Calculated properties

With SevenNet-l3i5 (machine-learned potential), we obtain for trigonal YbMg2SbBi in P3m1 (uniaxial [0001] strain of -1.5%) a mean atomic volume of 29.4 Å³ per atom. With PET-OMat-S (machine-learned potential), we obtain for hexagonal Ga2AlBi3 in P6_3mc a lowest zone-center optical phonon frequency (negative if imaginary) of 19.30 cm^-1. In experiments on ZnCl2 (tetragonal) at ambient pressure, the density is 2.91 g/cm³ (298 K). With PBE+D3(BJ), we obtain for rhombohedral zinc dichloride (ZnCl2) in R-3m (under 1 GPa) a lattice parameter a of 3.532 Å, a cell length c of 17.03 Å, a density of 3.690 g/cm³, an average nearest-neighbor distance ⟨d_NN⟩ of 2.458 Å, a d_min(Zn–first shell) of 2.458 Å and a longest Zn–X distance (X = first-shell neighbor) of 2.458 Å. With DFT-LDA, we obtain for monoclinic manganese metavanadate (MnV2O6) in C2/m (under 8 GPa) a magnetic moment per atom of 0.54 μ_B/atom. With DFT (PBEsol), we obtain for a nanosheet of PbTiCl3I3 (biaxially strained in plane by +0.8%) a computed bandgap of 1.35 eV. Calculations on B3Nb3N8 in P-6 with DFT (PBEsol) yield a mean atomic volume of 11.0 Å³ per atom. Calculations on hexagonal YRu3Si2 in P6/mmm with DFT (PBEsol) yield a near-Fermi-level density of states (DOS, window half-width ≈ 0.2 eV) of 0.935 states/eV per atom. Calculations on HfTiO4 in P21212 (-1% biaxial strain in the (001) plane) with DFT (PBE) yield a mean atomic volume of 11.3 Å³ per atom. With DFT (PBE), we obtain for tetragonal Fe2CoNi in P4/mmm a mean atomic volume of 11.5 Å³ per atom. Calculations on tetragonal cesium sodium scandium chloride (Cs2NaScCl6) in P4/mmm (under 8 GPa) with DFT-LDA (remark: doubtful) yield a directionally averaged hole effective mass (harmonic mean) of 1.605 m_e. Calculations on trigonal AlSc2N3 in P-3m1 with HSE06 hybrid DFT yield a computed E_g (direct) of 3.082 eV. Calculations on monoclinic MoCrSi2S2 in P2/m with DFT-LDA (remark: not the ground state; doubtful: it includes the strain energy of another functional's geometry) yield a formation energy per atom of -0.19 eV atom⁻¹.